| Crystal | Case | Method | Remark | Result |
|---|---|---|---|---|
| (2×1)-reconstructed Ge(100) surface with each dimer capped by one SH and one H and all SH on the same side of the row | band of the Ge-S stretch of SH bonded to Ge (3 modes per cell) at the reacting site before the step S-H* + Hf(NMe2)4 → S-Hf(NMe2)3* + HNMe2, 1.3 nm² cell | r2SCAN+rVV10 | - | harmonic vibrational frequency of the band's lowest mode 369 cm-1; ω_harm (highest mode of the band) 377 cm-1 |
| SiO2(101) (α-cristobalite, 4.9 single silanols/nm²) | band of the symmetric C-H stretch of CH3 bonded to Al (2 modes per cell) at the reacting site after the step Hf-O-H* + AlMe3 → Hf-O-AlMe2* + CH4 (earlier: HfCl4 binds at O-H and loses Cl as HCl, then H2O replaces the grafted group's Cl with OH, releasing HCl (three times)), 1.6 nm² cell | r2SCAN+rVV10 | such values missed their lab check in r2SCAN+rVV10; the product may have lower forms | harmonic vibrational frequency of the band's lowest mode 2980 cm-1; ω_harm (highest mode of the band) 2995 cm-1; vibrational wavenumber (harmonic, probing field normal to the surface) 2993 cm-1; ω_harm (E ∥ surface) 2982 cm-1 |